PBE+D3(BJ) run on Sn3S5Se (P3m1), +2% uniaxial strain along [11-20], other dimensions held finished: average nearest-neighbor distance = 2.597 angstrom, shortest center-to-vertex distance in the Se coordination polyhedron = 2.686 angstrom, maximum distance from Se to its first-shell neighbors = 2.704 angstrom
DFT (PBEsol) run on Ba2SrWO6 (R-3) finished: crystal density = 6.833 g/cm³, average nearest-neighbor distance = 2.127 angstrom, lattice constant a = 6.108 angstrom, c-axis length = 14.49 angstrom, average nearest-neighbor distance at the 6-coordinate W site = 1.935 angstrom